First-principles data

Compound, Space group, Theory, Result
C₁₀H₁₂CoN₂O₈S₂, No. 15, r2SCAN+rVV10, electron effective mass m_n* (density of states) 13 m_0; N_C (300 K) 1.2e+21 cm^-3; ΔE to next CB (same spin) 0.00 eV; separation between the spin-up and spin-down conduction band minima 0.62 eV; effective hole mass for density of states calculations 15 m_0; effective density of states for holes at T = 300 K 1.5e+21 cm^-3
AgIn₄SnS₈, No. 160, r2SCAN, density of states at the Fermi level with spin-orbit coupling 0.19 per eV per atom
CsLiTlBr₃, No. 11, r2SCAN+rVV10 shifted to the HSE06 gap, index of refraction at 7° to the a-axis for a wavelength of 589 nm 1.79; index of refraction for b-polarized light (589 nm) 1.82; refractive index at 589 nm for light polarized nearly perpendicular to the ab plane 1.84
Ti2Co3Ge, P63/mmc, r2SCAN, CIE 1976 lightness 81; a* (CIELAB colour) 0.00; colour coordinate b* -2; C*_ab 2
Zr₁₂Co₆Sn, No. 204, r2SCAN, magnetization 0.021 T; DOS spin polarization at E_F 4 %
ZrI₂Cl, No. 38, r2SCAN+rVV10, V/N 36.0 Å3/atom
Ca2YFe4SbO12, P-1, r2SCAN+U, magnetization 0.47 T
C₄H₃CuI₂N₂, No. 14, r2SCAN+rVV10, nearest-neighbour bond length d(C–H) 1.08 angstrom; nearest-neighbour bond length d(C–N) 1.34 angstrom; nearest-neighbour bond length d(Cu–N) 1.96 angstrom; nearest-neighbour bond length d(C–I) 2.10 angstrom; nearest-neighbour bond length d(Cu–I) 2.68 angstrom
LaAlTe₃, No. 12, r2SCAN+rVV10, V/N 32.9 Å3/atom
HfMoCr, Imma, r2SCAN, magnetic moment per atom 0.00 μB/atom
CaLaRu₆B₄, No. 47, r2SCAN, compression modulus 216 GPa
La₃ScZn₄, No. 123, r2SCAN, mean net atomic charge of La from Bader analysis 1.08 e; mean net atomic charge of Sc from Bader analysis 1.41 e; mean net atomic charge of Zn from Bader analysis -1.16 e
LaPtGa₂Al, No. 44, r2SCAN, Im ε_inter at ħω = 3 eV 13; Im ε_inter at ħω = 5 eV 8.8
CaNiGe₂O₆, No. 14, r2SCAN+U, hole eff. mass (c direction) 2.5 m_0
Er3O2F5, Pnma, r2SCAN, mean Bader basin volume V_Bader of Er 12.1 Å³; mean Bader basin volume V_Bader of O 12.6 Å³; mean Bader basin volume V_Bader of F 12.5 Å³
CuMn₂F₉, No. 12, r2SCAN, average on-site plus induced spin moment μ_s per Mn 2.99 μB
Si2H6Se, P43212, HSE06, theoretical energy gap 4.82 eV
TbMn₄Al₈, No. 139, r2SCAN, Mn–Mn nearest-neighbor distance 2.54 angstrom; nearest-neighbour bond length d(Mn–Al) 2.57 angstrom; nearest-neighbour bond length d(Tb–Al) 3.05 angstrom
La₂HfN₂Se₂, No. 139, r2SCAN, stiffness matrix element C11 250 GPa; stiffness matrix element C12 101 GPa; stiffness matrix element C13 41.0 GPa; stiffness matrix element C33 130 GPa; stiffness matrix element C44 45.7 GPa; stiffness matrix element C66 110 GPa
Tm₅Ru₂, No. 15, r2SCAN, stiffness matrix element C11 107 GPa; stiffness matrix element C12 45.5 GPa; stiffness matrix element C13 53.6 GPa; stiffness matrix element C22 96.8 GPa; stiffness matrix element C23 61.3 GPa; stiffness matrix element C33 108 GPa
CsCu₂Se₂, No. 139, r2SCAN, plasma frequency ω_p 2.46 eV; Fermi velocity v_F (rms) 3.27 ×10⁵ m/s; product of resistivity and mean free path 26.9 ×10⁻¹⁶ Ω m²; minimum plasma frequency 1.01 eV; max. plasma freq. 2.93 eV; electrical resistivity times electron mean free path (ρ·λ) for transport along the best axis 19.2 ×10⁻¹⁶ Ω m²
Cs2Ag2MgBr6, R-3m, r2SCAN+rVV10, E above hull 74 meV/atom; cohesive energy per atom 3.02 eV atom⁻¹; ρ 4.48 g/cm3
Ga₂Sn, No. 194, r2SCAN, occupation n_5p per Sn atom 2.0; centre of gravity of the occupied Sn 5p states with respect to the Fermi energy -3.38 eV
Li₈Nb₂O₉, No. 2, r2SCAN, compression modulus 106 GPa